Within r2SCAN molecular dynamics, one impact of a neutral 8 eV He atom on clean W(100) (normally incident, aimed 1.18 Å from one top-layer W atom and 1.79 Å from another, substrate temperature 0 K, depths relative to the highest substrate atom, negative above it) (remark: one trajectory, not a mean) is found to have a kinetic energy (KE) of the bombarding particle after 0.7 fs of 7.95 eV, a kinetic energy (KE) of the bombarding particle after 4 fs of 7.83 eV, a kinetic energy (KE) of the bombarding particle after 7.4 fs of 7.50 eV, a kinetic energy (KE) of the bombarding particle after 10.8 fs of 6.56 eV, a kinetic energy (KE) of the bombarding particle after 14.9 fs of 3.13 eV and a kinetic energy (KE) of the bombarding particle after 20.1 fs of 3.08 eV.

Within r2SCAN molecular dynamics, one impact of a neutral 15 eV Ar atom on Si(100)-(2×1), with one F on each dimer atom (incident along the normal, on a line that passes 1.31 Å from Si 2.5 Å below the top and 0.63 Å from Si 3.9 Å below the top, slab at 0 K, depths below the host's highest atom, negative above it) (remark: one trajectory, not a mean) is found to have a kinetic energy (KE) of the bombarding particle after 1.3 fs of 15.02 eV, a kinetic energy (KE) of the bombarding particle after 8.9 fs of 14.95 eV, a kinetic energy (KE) of the bombarding particle after 16.6 fs of 14.57 eV, a kinetic energy (KE) of the bombarding particle after 24.4 fs of 13.81 eV, a kinetic energy (KE) of the bombarding particle after 32.5 fs of 13.47 eV and a kinetic energy (KE) of the bombarding particle after 40.5 fs of 13.29 eV.

Within r2SCAN molecular dynamics, one impact of a neutral 6.8 eV Xe atom on clean Pt(111) (incident angle 30° (0° = normal), undeflected path 2.00 Å from one Pt and 1.15 Å from a second, both in the top layer, sample at 0 K, depths referenced to the topmost host atom, negative outward) (remark: one trajectory, not a mean) is found to have a kinetic energy (KE) of the bombarding particle after 1.3 fs of 6.85 eV, a kinetic energy (KE) of the bombarding particle after 24 fs of 6.91 eV, a kinetic energy (KE) of the bombarding particle after 44.4 fs of 6.92 eV, a kinetic energy (KE) of the bombarding particle after 64.9 fs of 6.64 eV, a kinetic energy (KE) of the bombarding particle after 86.4 fs of 5.32 eV and a kinetic energy (KE) of the bombarding particle after 118.7 fs of 1.86 eV.